Computed values

triclinic C11H8BrN3O in P-1, at p = 3 GPa | r2SCAN+rVV10 (remark: doubtful) | CBM effective mass: 2.43 mₑ
cubic KVCl6 in F-43m, uniaxially strained by +1% along [111] | GGA-PBEsol (remark: doubtful) | CBM effective mass: 1.55 mₑ
triclinic ordered Na2Li2Hf0.5Ti0.5O4 in P-1 | LAK (remark: doubtful) | CBM effective mass: 2.37 mₑ
orthorhombic Y4S3O4 in Amm2, at p = 1.5 GPa | GGA-PBEsol | CBM effective mass: 0.33 mₑ
orthorhombic CI2Se4 in Pna21 | rVV10 (remark: doubtful: it relaxed to a cell whose proportions differ from the given one's by over 8%) | CBM effective mass: 0.44 mₑ
rhombohedral BiAlO3, biaxially strained by +1% in the (10-10) plane | GGA-PBEsol | CBM effective mass: 0.38 mₑ
monoclinic SrPb5Te6 in C2/m | MS1 | CBM effective mass: 0.16 mₑ
rhombohedral gallium(II) sulfide (GaS) in R-3m, [11-20] axis strained by +2.4%, remaining dimensions unchanged | TASK (remark: doubtful) | CBM effective mass: 0.46 mₑ
orthorhombic Rb3ReO4 in Imm2, at the lattice parameters of Cs3ReO4 | GGA-PBEsol (remark: doubtful) | CBM effective mass: 2.04 mₑ
monoclinic C12H16CdN2S8 in C2/m, biaxially strained by -0.8% in the (010) plane | rVV10 | CBM effective mass: 1.46 mₑ
KCN in R3m | HSE (remark: doubtful) | CBM effective mass: 0.83 mₑ
rhombohedral KBa2O6I in R-3, uniaxially strained by +1.6% along [11-20] | vdW-DF-cx | CBM effective mass: 0.57 mₑ
rhombohedral LuGaB2O6 in R-3 | TASK | CBM effective mass: 0.71 mₑ
triclinic ordered Mg1.5Zn0.5InPN4 in P1 | r²SCAN | CBM effective mass: 0.29 mₑ
monoclinic C28H32CdO9 in C2, at p = 3 GPa | rVV10 | CBM effective mass: 2.65 mₑ
CdZnSnO4 in Pmma, -2% uniaxial strain along [001] | GGA-PBEsol | CBM effective mass: 0.16 mₑ
monoclinic ordered Cd0.25Zn0.75O in Cm | LDA (remark: doubtful: the gap is so narrow that the bands may be inverted) | CBM effective mass: 0.07 mₑ
ZrO2 in P42/nmc, +1.5% shear strain between [001] and [110] | HSE | CBM effective mass: 0.79 mₑ
monoclinic Al2In4SbPAs4 in Cm | HSE | CBM effective mass: 0.07 mₑ
rhombohedral BiSc3O6 in R-3 | GGA-PBEsol | CBM effective mass: 1.48 mₑ
rhombohedral AlBN2 in R3m | SCAN | CBM effective mass: 0.42 mₑ
C6H6N2O4S in Cc, +2.25% shear strain between [001] and [010] | GLLB-SC (remark: doubtful) | CBM effective mass: 7.59 mₑ
triclinic C12H16NiO2S8 in P-1, at p = 4 GPa | rVV10 (remark: doubtful) | CBM effective mass: 1.57 mₑ
tetragonal CsRbWO4 in I-4, at the lattice parameters of CsRbOsO4 | GGA-PBEsol | CBM effective mass: 0.65 mₑ
monoclinic C4H4N6S2 in C2/c, at p = 8 GPa | LDA (remark: doubtful) | CBM effective mass: 2.71 mₑ
orthorhombic CH4N2Se in Pmc21 | r2SCAN+D3(BJ) | CBM effective mass: 2.10 mₑ
monoclinic BaSrLaTaO6 in Cm | LDA | CBM effective mass: 0.84 mₑ
monoclinic Cu2CdSiS3Se in Cm | GGA-PBEsol | CBM effective mass: 0.14 mₑ
C6H8N2O2 in P21/c, at 2 GPa | r2SCAN+rVV10 | CBM effective mass: 2.34 mₑ
rhombohedral Sc3Ga3WO12 in R3 | r²SCAN (remark: doubtful) | CBM effective mass: 3.44 mₑ
triclinic ordered AlSeBr0.25Cl0.25I0.5 in P1 | LDA (remark: doubtful) | CBM effective mass: 0.44 mₑ
monoclinic ordered In0.75Ga0.25PO4 in C2 | r²SCAN | CBM effective mass: 0.31 mₑ